Simulation summary

According to PET-OMAD-S (machine-learned potential), BiIn2SbS6 (space group Pmn21) (remark: without LO-TO splitting) has a top zone-centre optical mode of 310 cm⁻¹.
According to GAM, Ga2In3Sc3N8 (space group P2/m) (+2.4% biaxial strain in the (010) plane, other dimensions held) has a calculated band gap Eg of 1.0 eV.